Computed values

crystal & case & method & remark & reaction Gibbs energy, Δ_rG, at T = 298 K and p = 1 bar [kJ mol⁻¹] \\
\hline
gas-phase reaction Pt(CO)3(CNMe) → Pt(CO)2(CNMe) + CO & CNMe: methyl isocyanide & ωB97M-V//PBE0-D3(BJ) & not checked against measurements & -1 \\